Pd4PtTe in C2/m
functional: PBEsol
transverse sound velocity v<sub>t</sub> of the polycrystalline aggregate: 1.622 km s⁻¹
θ<sub>D</sub> from elastic constants: 218.9 K

triclinic Sn<sub>2</sub>PbGe<sub>2</sub>STe<sub>4</sub> in P1
functional: PET-MAD-S 1.6 (machine-learned potential)
transverse sound velocity v<sub>t</sub> of the polycrystalline aggregate: 1.584 km s⁻¹
θ<sub>D</sub> from elastic constants: 166.2 K

Sr2CaCu3O6 in C2/m
functional: r2SCAN
transverse sound velocity v<sub>t</sub> of the polycrystalline aggregate: 3.646 km s⁻¹
θ<sub>D</sub> from elastic constants: 517.5 K

monoclinic PtCdAg<sub>3</sub> in Cm
functional: PET-OMat-S (machine-learned potential)
transverse sound velocity v<sub>t</sub> of the polycrystalline aggregate: 1.530 km s⁻¹
θ<sub>D</sub> from elastic constants: 196.9 K

Ba2Mg2AlGa in Imma
functional: PET-OMAD-S (machine-learned potential)
transverse sound velocity v<sub>t</sub> of the polycrystalline aggregate: 1.780 km s⁻¹
θ<sub>D</sub> from elastic constants: 189.3 K

tetragonal Ba<sub>3</sub>PbCa<sub>4</sub>Te<sub>8</sub> in I4/mmm
functional: PET-OMat-S (machine-learned potential)
transverse sound velocity v<sub>t</sub> of the polycrystalline aggregate: 1.992 km s⁻¹
θ<sub>D</sub> from elastic constants: 196.0 K

tetragonal CoPt<sub>4</sub>Ni in P4/mmm
functional: PBEsol
transverse sound velocity v<sub>t</sub> of the polycrystalline aggregate: 2.444 km s⁻¹
θ<sub>D</sub> from elastic constants: 341.1 K

triclinic AgAu<sub>3</sub>Hg<sub>4</sub>Se<sub>3</sub>S in P1
functional: PET-MAD-S 1.6 (machine-learned potential)
transverse sound velocity v<sub>t</sub> of the polycrystalline aggregate: 0.807 km s⁻¹
θ<sub>D</sub> from elastic constants: 91.48 K

monoclinic RhNiCu<sub>2</sub> in C2/m
functional: r2SCAN
transverse sound velocity v<sub>t</sub> of the polycrystalline aggregate: 2.749 km s⁻¹
θ<sub>D</sub> from elastic constants: 402.8 K

ordered CsRbTe0.5S0.5Se2 in Cm, #8
functional: MACE-MPA-0 (machine-learned potential)
transverse sound velocity v<sub>t</sub> of the polycrystalline aggregate: 1.082 km s⁻¹
θ<sub>D</sub> from elastic constants: 105.8 K

Sc2PN in P4/mmm
functional: r2SCAN
transverse sound velocity v<sub>t</sub> of the polycrystalline aggregate: 5.175 km s⁻¹
θ<sub>D</sub> from elastic constants: 685.0 K

rhombohedral MnNi<sub>3</sub>Te<sub>3</sub>Se in R3m
functional: MACE-MPA-0 (machine-learned potential)
transverse sound velocity v<sub>t</sub> of the polycrystalline aggregate: 1.720 km s⁻¹
θ<sub>D</sub> from elastic constants: 204.1 K

CrPdAg2 in P4/mmm
functional: r2SCAN
transverse sound velocity v<sub>t</sub> of the polycrystalline aggregate: 2.130 km s⁻¹
θ<sub>D</sub> from elastic constants: 281.1 K

monoclinic CuAg<sub>5</sub>As<sub>2</sub>S<sub>8</sub> in C2
functional: PET-MAD-S 1.6 (machine-learned potential)
transverse sound velocity v<sub>t</sub> of the polycrystalline aggregate: 1.652 km s⁻¹
θ<sub>D</sub> from elastic constants: 198.9 K

monoclinic Ba<sub>2</sub>Ir<sub>2</sub>Al<sub>7</sub>In in P2/m
functional: PET-OMat-S (machine-learned potential)
transverse sound velocity v<sub>t</sub> of the polycrystalline aggregate: 2.584 km s⁻¹
θ<sub>D</sub> from elastic constants: 301.5 K

monoclinic Fe<sub>2</sub>Pt<sub>2</sub>Cu<sub>3</sub>Ni<sub>3</sub> in Pm
functional: MACE-MPA-0 (machine-learned potential)
transverse sound velocity v<sub>t</sub> of the polycrystalline aggregate: 2.505 km s⁻¹
θ<sub>D</sub> from elastic constants: 357.2 K

monoclinic Cd<sub>2</sub>ZnSeSTe in Cm
functional: MACE-MPA-0 (machine-learned potential)
transverse sound velocity v<sub>t</sub> of the polycrystalline aggregate: 1.698 km s⁻¹
θ<sub>D</sub> from elastic constants: 185.2 K

tetragonal ZrTi<sub>7</sub>Au<sub>2</sub>Ag<sub>2</sub> in I4mm
functional: EAM (force field)
remark: doubtful: it relaxed to a cell whose proportions differ from the given one's by over 8%
transverse sound velocity v<sub>t</sub> of the polycrystalline aggregate: 1.863 km s⁻¹
θ<sub>D</sub> from elastic constants: 237.1 K

tetragonal MnFe<sub>8</sub> in I4/mmm
functional: PBEsol
transverse sound velocity v<sub>t</sub> of the polycrystalline aggregate: 3.589 km s⁻¹
θ<sub>D</sub> from elastic constants: 539.6 K

orthorhombic HfZr<sub>5</sub>Al<sub>2</sub>N<sub>2</sub> in Amm2
functional: r2SCAN
transverse sound velocity v<sub>t</sub> of the polycrystalline aggregate: 3.788 km s⁻¹
θ<sub>D</sub> from elastic constants: 482.4 K

cubic Pu<sub>4</sub>SeS<sub>3</sub> in Pm-3m
functional: MACE-MPA-0 (machine-learned potential)
transverse sound velocity v<sub>t</sub> of the polycrystalline aggregate: 2.135 km s⁻¹
θ<sub>D</sub> from elastic constants: 248.5 K

tetragonal Sc<sub>6</sub>Ir<sub>3</sub>RhSn<sub>2</sub> in I4mm
functional: SevenNet-0 (machine-learned potential)
transverse sound velocity v<sub>t</sub> of the polycrystalline aggregate: 1.715 km s⁻¹
θ<sub>D</sub> from elastic constants: 216.4 K

tetragonal TaV<sub>3</sub>Pd<sub>4</sub> in I4mm
functional: PET-OMat-S (machine-learned potential)
transverse sound velocity v<sub>t</sub> of the polycrystalline aggregate: 1.793 km s⁻¹
θ<sub>D</sub> from elastic constants: 245.4 K

tetragonal Hf<sub>8</sub>Mo<sub>3</sub>WPb<sub>4</sub> in I4/mmm
functional: PET-OMat-S (machine-learned potential)
remark: doubtful: it relaxed to a cell whose proportions differ from the given one's by over 8%
transverse sound velocity v<sub>t</sub> of the polycrystalline aggregate: 1.660 km s⁻¹
θ<sub>D</sub> from elastic constants: 200.7 K